{"compound": "F3 Pd1 Tl1", "space_group": "Pm3̄m", "method": "optB88-vdW", "density of states within about 0.4 eV of the Fermi energy [states/eV per atom]": 0.277}
{"compound": "Co6Cu", "space_group": "C2/m", "system": "(001) surface, 7.3 Å film", "method": "PBEsol", "density of states within about 0.2 eV of the Fermi energy [states/eV per atom]": 1.028, "spin polarization ratio near the Fermi energy [%]": -66.39, "largest single-site spin moment (m_max) [μ_B]": 1.840}
{"compound": "Ti3Nb3Al10", "space_group": "Cmmm", "system": "neutral Ti-on-Al antisite (next to 8 Al and 4 Nb), 32-atom cell", "method": "r²SCAN", "density of states within about 0.4 eV of the Fermi energy [states/eV per atom]": 0.535}
{"compound": "D019 MoIr₃", "system": "substitutional platinum impurity at the iridium site (PtIr), on 1 of 18 sublattice sites", "method": "r²SCAN", "lattice constant a [Å]": 5.507, "unit cell dimension c [Å]": 4.395, "avg. dopant–NN distance (12 neighbors) [Å]": 2.747, "ΔV_atom/V_atom [%]": 0.302}
{"compound": "Mo2 S1 Te7 W2", "space_group": "P1", "system": "neutral hydrogen interstitial (Hᵢ), 24-site supercell, all Δμ = 0 relative to the elemental phases", "method": "HSE06", "remark": "doubtful: it includes the strain energy of another functional's geometry", "formation energy [eV]": 0.82}
{"compound": "Be2 Ge1 Li4 Sn1", "space_group": "P4̄m2", "method": "WC", "remark": "doubtful: it includes the strain energy of another functional's geometry", "mixing energy relative to Li₂BeSn and Li₂BeGe in the F4̄3m structure [meV atom⁻¹]": 11.33}
{"compound": "Ba3 Bi4 In2 (010)", "space_group": "C2/m", "system": "7.4 Å thin film", "method": "HSE06", "remark": "doubtful: this k-mesh is coarse for a metal", "E_vac − E_VBM [eV]": 3.48}
{"compound": "RbGd2CuS4", "space_group": "Cmcm", "method": "r²SCAN", "computed largest energy gap near the Fermi level [eV]": 1.006, "computed occupied-unoccupied gap [eV]": 1.006}
{"compound": "AgTlGeF6", "space_group": "F-43m", "system": "V substituting for Ge, 1 in 4", "method": "HSE06", "computed occupied-unoccupied gap [eV]": 3.105, "net spin magnetisation per cell [μ_B]": 1, "largest single-site spin moment (m_max) [μ_B]": 0.960}
{"compound": "palmierite-type Ba₃Nb₂O₈", "system": "substitutional bromine impurity at the oxygen site (BrO) (2-fold site), on 1 of 16 sublattice sites", "method": "TASK", "net spin magnetisation per cell [μ_B]": 1.017, "largest single-site spin moment (m_max) [μ_B]": 0.747}
{"compound": "damiaoite (PtIn₂)", "system": "(311) face, 9.6 Å thin film", "method": "PBEsol", "density of states within about 0.2 eV of the Fermi energy [states/eV per atom]": 0.543}
{"compound": "Ge1 Pd1 Zr1 (010)", "space_group": "P2₁/m", "system": "5.9 Å thin film", "method": "v2-sregTM", "density of states within about 0.2 eV of the Fermi energy [states/eV per atom]": 0.631}
{"compound": "Co4Ni3", "space_group": "P63/m", "system": "(0001) surface, 5.9 Å film", "method": "HSE06", "remark": "doubtful: it includes the strain energy of another functional's geometry", "surface energy σ [J m-2]": 1.68}
{"compound": "Co2Ni2GeSi3", "space_group": "Fmm2", "system": "(110) surface, 4.4 Å film", "method": "LDA", "remark": "doubtful: it includes the strain energy of another functional's geometry", "surface energy σ [J m-2]": 1.57}
{"compound": "Al6 As1 P1 Sb4", "space_group": "P1", "system": "substitutional carbon impurity at the phosphorus site (CP), on 1 of 4 sublattice sites", "method": "HSE06", "remark": "doubtful: the k-mesh, or the interpolation on it, may be too coarse", "computed largest energy gap near the Fermi level [eV]": 1.155}
{"compound": "Sc3Pt2", "space_group": "P-3m1", "system": "(10-10) surface, 3.9 Å film", "method": "SCAN+rVV10", "density of states within about 0.2 eV of the Fermi energy [states/eV per atom]": 1.194}
{"compound": "IrRh5Pt2Al8", "space_group": "Fmmm", "method": "PET-OMat-S (machine-learned potential)", "modulus of rigidity (Hill average) [GPa]": 83.91, "VRH Young's modulus [GPa]": 219.6, "highest Γ-point phonon frequency of the simulation cell [cm-1]": 329.1, "mixing energy relative to Rh₃PtAl₄ and Ir₃PtAl₄ in the Pmmm structure [meV atom⁻¹]": -3.170, "Poisson's ratio (Voigt–Reuss–Hill average)": 0.309, "longitudinal sound speed in the polycrystalline material [km s⁻¹]": 5.555}
{"compound": "Al1 Ga4 P1 Sb4 (100)", "space_group": "Imm2", "system": "8.5 Å thin film", "method": "r²SCAN", "nearest-neighbor distance averaged over all atoms [Å]": 2.554, "separation of the film's two opposite outermost atomic planes [Å]": 7.507, "minimum atomic pair distance r_min [Å]": 2.339}
{"compound": "MnPdNiGa", "space_group": "I-4m2", "method": "HSE06", "computed band gap E_g [eV]": 0.00}
{"compound": "Cu2 Pt3", "space_group": "P3̄m1", "system": "substitutional zinc impurity at the copper site (ZnCu), on 1 of 14 sublattice sites", "method": "vdW-DF-C09", "remark": "doubtful: it includes the strain energy of another functional's geometry", "substitution energy E_sub [eV]": -0.99}
{"compound": "In2 La1 Mg6", "space_group": "P4/mmm", "method": "BLYP", "density of states within about 0.4 eV of the Fermi energy [states/eV per atom]": 0.478}
{"compound": "InSe", "space_group": "Pmmn", "method": "r²SCAN", "lattice constant a [Å]": 4.113, "cell length b [Å]": 14.78, "unit cell dimension c [Å]": 5.538}
{"compound": "Cd7ZnTe8", "space_group": "P3m1", "method": "HSE06", "computed largest energy gap near the Fermi level [eV]": 1.548, "computed occupied-unoccupied gap [eV]": 1.548}
{"compound": "In4 N1 P3 (112̄0)", "space_group": "P3m1", "system": "4.0 Å thin film", "method": "BEEF-vdW", "computed band gap E_g [eV]": 1.71}
{"compound": "Co4NiPtAl6", "space_group": "C2/m", "method": "PET-OMat-S (machine-learned potential)", "formation energy from the elements [eV per atom]": -0.65}
{"compound": "I2 In1", "system": "(001) thin film, film thickness ~11 Å", "method": "r²SCAN", "E_vac − E_VBM [eV]": 6.22}
{"compound": "Tl2HgSiSe4", "space_group": "I-42m", "system": "neutral Hg vacancy, 32-atom cell, from the pure elements", "method": "HSE06", "remark": "doubtful: it includes the strain energy of another functional's geometry", "formation energy [eV]": 2.56}
{"compound": "Ag1 Lu1 Te2 (001)", "space_group": "P4̄2₁m", "system": "9.2 Å thin film", "method": "PBEsol", "computed E_g^dir [eV]": 1.704}
{"compound": "Cu1 Fe1 I4", "space_group": "C2", "system": "substitutional ruthenium impurity at the iron site (RuFe), on 1 of 6 sublattice sites", "method": "LDA", "largest single-site spin moment (m_max) [μ_B]": 3.348}
{"compound": "Bi3 Nb4 Sb1 Si4", "space_group": "I4mm", "method": "SG4", "remark": "doubtful: it includes the strain energy of another functional's geometry", "mixing energy relative to NbSiSb and NbSiBi in the P4/nmm structure [meV atom⁻¹]": 6.409}
{"compound": "1T-TiTe2", "space_group": "P-3m1", "method": "v2-sregTM", "density of states within about 0.4 eV of the Fermi energy [states/eV per atom]": 0.501}
{"compound": "Br3 Ca1 Tl1", "space_group": "P2₁/m", "system": "two-dimensional crystal, 2L", "method": "HSE06", "E_vac − E_VBM [eV]": 6.95}